DFT results

[r2SCAN meta-GGA] RhK2O2F [P-3m1]: volume = 13.9 Å³ per atom